Calculated properties

According to MS1, FrCsBaSrF₆ [F4̄3m, no. 216] (remark: doubtful: the cell and its end members may not have kept one structure) has an E_mix (ref. Fr₂BaSrF₆ and Cs₂BaSrF₆, both Fm3̄m) of 0.037 meV atom⁻¹.